First-principles data

We ran r²SCAN+U on CrSnF4 [C2/c] and found that its mean electron effective mass is 0.74 electron masses. When C8H12MnN2O4S [Pmc2_1] is calculated with r²SCAN+rVV10, the mean electron effective mass is 3.90 electron masses. We ran r²SCAN+rVV10 on Sr5Ge2P6 [Pbam] and found that its mean electron effective mass is 0.26 electron masses. When rosiaite-type strontium metaantimonate is calculated with r²SCAN, the mean electron effective mass is 0.43 electron masses.